Q: What does DFT-r2SCAN give for Zr3CuN in Cmcm?
A: The atomic volume is 17 Å³ per atom.

Q: What does DFT-HSE06 give for SbSi<sub>3</sub>N<sub>3</sub> in No. 186?
A: The atomic volume is 15 Å³ per atom.

Q: What does DFT-r2SCAN give for Ga<sub>2</sub>Ru<sub>5</sub>Hf<sub>2</sub> in No. 164?
A: The atomic volume is 15 Å³ per atom.

Q: What does DFT-r2SCAN give for Ir<sub>2</sub>Sc<sub>2</sub>Ca<sub>3</sub>Sr<sub>3</sub>O<sub>12</sub> in No. 155?
A: The atomic volume is 13 Å³ per atom.

Q: What does DFT-r2SCAN give for ZnIrOsTa in No. 216?
A: The atomic volume is 15 Å³ per atom.

Q: What does HSEsol give for In<sub>19</sub>CuBi<sub>12</sub>O<sub>48</sub> in No. 2?
A: The atomic volume is 14 Å³ per atom.

Task: estimate the DFT-PBEsol result for PdCaGe<sub>3</sub> in No. 223.
Answer: atomic volume 19 Å³ per atom

Task: estimate the DFT-r2SCAN result for CoLaSb<sub>2</sub> in No. 129.
Answer: atomic volume 25 Å³ per atom